Task: estimate the DFT-r2SCAN result for an O atom (bonded to 1 In and 2 Ga; to 2 In and 2 Ga without the defect; 2.98 Å from the defect) at interstitial H (charge -1; as H on metal; nearest metals Ga at 1.5 Å, Ga at 2.6 Å, Ga at 2.9 Å, In at 2.9 Å and In at 3.3 Å) in amorphous indium gallium oxide with an atomic In:Ga ratio of 2:1 (remark: such values missed their lab check; a learned potential made the glass; usually not the lowest form at this charge; includes a lasting rearrangement of the glass).
Answer: NQCC C_Q for ¹⁷O -3.81 MHz and η_Q 0.86

Q: What does RPBE give for Re diffusion in bulk fcc Ir (remark: the same calculation in r2SCAN missed its lab check)?
A: The E(substitutional Re) − E(most stable Re state there) is 0.00 eV.

Task: estimate the DFT-HSE06 result for a defect pair of a carbon interstitial and substitutional tin in c-elemental silicon (in its lowest form at each charge).
Answer: Fermi level above E_V at which the stable charge state changes between 0 and -1, for a hydrostatic volume change of -1.5% 1.040 eV, Fermi level above E_V at which the stable charge state changes between 0 and -1, for a hydrostatic volume change of +1.5% 1.063 eV, ε(0/-1) − E_VBM for the lowest-energy orientation under [110] uniaxial stress at -1% strain 0.975 eV and ε(0/-1) − E_VBM for the lowest-energy orientation under [110] uniaxial stress at +1% strain 1.037 eV

Q: What does CCSD(T)//ωB97X-D3(BJ) give for the dissociative attachment process e + FeI₃ → I + FeI₂⁻ in the gas phase (remark: not checked against measurements; some of this molecule's thresholds have a large triples correction)?
A: The thermodynamic threshold energy at 0 K is -0.94 eV.

Q: What does RPBE give for Mg at the Cu(111)/3C-SiC(111) coincidence interface with Si-terminated SiC (one solute atom per 0.72 nm², matched at 13:9 surface cells, rotated by 13.9°, SiC strained by -1.4% and -1.4%) (remark: the same calculation in r2SCAN missed its lab check; an idealized interface, with no sites tried inside the SiC; the conductor would break within itself first; includes a transfer of charge that parted faces wouldn't have)?
A: The Rice-Wang strengthening energy per solute atom (positive = strengthening, negative = embrittling), solute remaining on the SiC surface is -0.83 eV.

Task: estimate the HSE06 (relaxed in HSE06) result for F on O's site in amorphous In-Ga-Zn oxide (In:Ga:Zn = 10:1:1) (at an O site originally bonded to Ga at 1.86 Å, Ga at 1.87 Å, Zn at 1.97 Å, Fermi level at the conduction band minimum, against ½F2 and ½O2) (remark: a learned potential made the glass; not checked against measurements; one site in one model).
Answer: charged-state formation energy (q = +1) -1.40 eV

Q: What does transition-state theory on rev-vdW-DF2//r²SCAN+rVV10 give for the reaction O-H* + SiMeCl3 → O-SiMeCl2* + HCl (first ligand exchange) on (101) surface of α-cristobalite SiO₂ with 4.9 Q³ silanols per nm² (1.63 nm² cell) (remark: r2SCAN+rVV10 missed its lab check on barriers)?
A: The log10 reaction rate (s⁻¹ per free site, from the gas, 1 Torr, 100 °C) is -5.6, the log10 reaction rate (s⁻¹ per free site, from the gas, 1 Torr, 200 °C) is -4.4, the log10 reaction rate (s⁻¹ per free site, from the gas, 1 Torr, 300 °C) is -3.6, the log10 reaction rate (s⁻¹ per free site, from the gas, 1 Torr, 400 °C) is -3.0, the log10(k/s⁻¹) from the adsorbed state at 100 °C is 0.5 and the log10(k/s⁻¹) from the adsorbed state at 200 °C is 2.8.

Q: What does HSE06 on r²SCAN+rVV10 geometries give for a 3-layer stack of InSe in AbbA BaaB AbbA stacking (sites lettered from the bottom, anions in capitals) (remark: not checked against measurements)?
A: The calculated E_gap is 1.66 eV.

Task: estimate the HSE06 on r²SCAN geometries result for an In atom (bonded to 5 O at 2.07 to 2.23 Å) (the higher in coupling of 2 such) in amorphous In-Ga oxide (In:Ga = 1:1) (defect-free, quenched sample 3) (remark: such values missed their lab check, which had only other elements; a learned potential made the glass).
Answer: ¹¹⁵In C_Q 348 MHz

Task: estimate the rev-vdW-DF2 result for surface decomposition of SiBrCl₃* to SiBrCl₂* + Cl* on the Si termination of TaSi₂(101̄2) (remark: this method missed its lab check).
Answer: forward activation barrier from the adsorbed reactant 0.46 eV and apparent activation energy relative to the gas-phase reactant 0.01 eV

Task: estimate the rev-vdW-DF2//r²SCAN+rVV10 result for the reaction Cl* + H* → HCl(g) (recombinative desorption) at two neighbouring atoms of a step's edge (Ge-Cl and Ge-H) on Si(001)-(2×1):H surface with SB steps of the nonrebonded type, bare only at the reaction site (4.73 nm² cell) (remark: not checked against measurements; a state with two lone dangling bonds may have a lower, spin-polarized form; its electronic state is in doubt).
Answer: E_rxn to fully separated products 2.31 eV and desorption energy E_des (gaseous product) 0.45 eV

Q: What does rev-vdW-DF2 give for cyclo[C(CHC)CCHCHCH]* → cyclo[C(CHC)CCCHCH]* + H* on Rh(211) (remark: not checked against measurements)?
A: The energy change of the surface reaction, each species adsorbed on its own is 0.11 eV.

Q: What does scalar-relativistic ωB97M-V give for an isolated pair of neutral O and Os atoms (lowest electronic state found, relative to the separate atoms) (remark: not checked against measurements)?
A: The interatomic potential at 0.5 Å is 897.1 eV, the interatomic potential at 0.6 Å is 486.1 eV and the interatomic potential at 0.7 Å is 265.4 eV.

Q: What does DFT-HSE06 give for a missing indium atom in bixbyite diindium trioxide (on the In site with 6 O neighbours at a mean 2.19 Å, net spin 3 μB at charge +2 and 2 μB at charge +1) (remark: the same atoms are lower as another defect; the spin is unsure; the host also self-traps holes; such energies were too low in their lab check)?
A: The vertical optical transition energy for hole ionization at q = +2 is 1.66 eV.

Q: What does transition-state theory on rev-vdW-DF2//r²SCAN+rVV10 give for the reaction TaCl5 → TaCl4* + Cl* at a full inhibitor layer of butanethiol (bound by BuSH → C4H9* + S* + ½ H2; 2.7 per nm²), less one molecule per cell, on bare W(110) (1.48 nm² cell, gas at 10 Pa) (remark: not checked against measurements; an unconfirmed saddle; the inhibitors move aside, over an unknown barrier; the product can fall back, so it assumes a further step that takes 1 s; with estimated vibrations)?
A: The lg(r_net / s⁻¹) per site, competing pathways excluded, T = 250 °C is -2.8, the lg(r_net / s⁻¹) per site, competing pathways excluded, T = 400 °C is -2.2 and the lg(r_net / s⁻¹) per site, competing pathways excluded, T = 550 °C is -1.8.

Task: estimate the r²SCAN+rVV10 result for W on Zr's site in free-standing monolayer 1T-ZrSe2 (remark: such values missed their lab check).
Answer: (2+/1+) CTL above the VBM -0.16 eV, (2+/1+) CTL below the CBM 1.00 eV, CTL (+2/+1) w.r.t. vacuum -6.15 eV, (1+/0) CTL above the VBM 0.16 eV, (1+/0) CTL below the CBM 0.68 eV and CTL (+1/0) w.r.t. vacuum -5.83 eV

Q: What does optB86b-vdW give for an antiparallel MoS₂/WS₂ van der Waals bilayer with stacking sequence AbA/CbC (bottom layer first) (sites lettered from the bottom, anions in capitals, strained to a common lattice) (remark: not checked against measurements)?
A: The valence-band maximum (VBM) vs. vacuum above the slab is -5.616 eV and the energy of the conduction band bottom with the top-side vacuum level set to zero is -4.341 eV.

Task: estimate the DFT-r2SCAN result for an In atom (neighbours O at 2.03, 2.05, 2.14, 2.16 and 2.46 Å; nearest metal Zn at 2.90 Å; 4.42 Å from the defect) at an O vacancy (charge +1; the missing O was bonded to 2 In, 1 Ga and 1 Zn; nearest metals Ga at 1.8 Å, Zn at 2.0 Å, In at 2.5 Å, In at 3.0 Å and Ga at 3.5 Å) in amorphous indium gallium zinc oxide with an atomic ratio of In:Ga:Zn = 5:1:3 (remark: a learned potential made the glass; this form is never the stable one in HSE06).
Answer: integrated s spin density within the atom's PAW sphere -0.001 electrons, atomic p spin population (PAW sphere) -0.001 electrons and d contribution to the atomic spin moment inside the PAW sphere 0.000 electrons

Task: estimate the a mean-field microkinetic model on optB88-vdW//rev-vdW-DF2 (worse than guessing on published processes) result for thermal ALD of NiSi on Ni/Si-terminated NiSi(111) from NiCp(NO), then SiH4, then H2 (doses: 10 Pa for 2 s then 100 Pa for 10 s then 100 Pa for 10 s, with 5 s purges) (remark: this model missed its lab check; the model has no sink for the precursor's carbon, so any that stays limits growth; saturation is unsure, as dense layers rebuild the surface; no growth of NiSi, with solid SiO2 favoured; that may be false, as this functional puts deposition too far uphill; not yet steady).
Answer: net number of Ni atoms deposited per unit area per cycle at 200 °C 0.035 atoms/nm² and net number of Si atoms deposited per unit area per cycle at 200 °C 0.057 atoms/nm²

Task: estimate the r²SCAN+rVV10 result for initially unpassivated nickel (111) surface with hydrogen adsorbed to an areal density of 14.4 atoms/nm² (0.62 nm² cell) (remark: this method missed its lab check on level shifts).
Answer: work function 5.18 eV and work function change relative to the unmodified surface 0.24 eV

Task: estimate the HSE06 (partly with r²SCAN force constants) + T-matrix and Boltzmann transport result for a zinc interstitial in cubic diamond (carbon) (charge -1, 1 unpaired electron, no free-carrier scattering) (remark: the same calculation in r2SCAN missed its lab check on dopants that give free carriers; leaves out scattering by the defect's spin or reorientation; from a small supercell, whose images affect the defect strongly).
Answer: phononic thermal conductivity at 300 K with 1 × 10¹⁷ defects per cubic centimeter 2580 W m⁻¹ K⁻¹, lattice thermal conductivity (LTC) with 1 × 10^18 defects/cm^3 at T = 300 K 2340 W m⁻¹ K⁻¹, lattice thermal conductivity κ_l (300 K, 1e19 defects/cm³) 1460 W m⁻¹ K⁻¹ and 300 K lattice thermal conductivity at a defect density of 1E20 cm-3 493 W m⁻¹ K⁻¹

Task: estimate the DD-RSH-CAM result for W on Ce's site in ceria (CeO2) [Fm-3m] (remark: a further charge may be stable).
Answer: highest stable defect charge state 2 e and lowest stable charge state 0.00 e

Q: What does PBE0-D3(BJ)//ωB97X-D3(BJ) give for the appearance of F⁺ from gaseous GeHF₃ under electron impact (co-products: GeHF₂ + 2 e⁻) (remark: not checked against measurements)?
A: The thermodynamic threshold energy at 0 K is 22.71 eV.

Task: estimate the r²SCAN on HSE06 geometries result for an iridium-on-gallium substitution in indium gallium zinc oxide [P2/m, no. 10] (Ga and Zn ordered in rows, charge +1, spin 1/2, about Cs symmetry, nucleus: Ir with 5 O at 1.89 to 2.06 Å, part of the defect and with the most spin) (remark: transition-metal guests' couplings missed their lab check; the orbital term is left out, and may be large; the isotropic part lacks core polarization; in a test radical the isotropic part was over 25% off the all-electron value).
Answer: axial ¹⁹³Ir hyperfine coupling b (A∥ = a + 2b) -20.9 MHz